Computed values

DFT-r2SCAN run on W3NiB3 (Cmcm, orthorhombic) finished: N_5d(EF) of W in states/(eV·W atom) = 0.44, N_3d(EF) of Ni in states/(eV·Ni atom) = 0.36, N_2p(EF) of B in states/(eV·B atom) = 0.070
DFT-r2SCAN run on YTa4C4 (I4/m) finished: real part of the relative permittivity at 633 nm = 0.19, Im(ε) at 633 nm = 19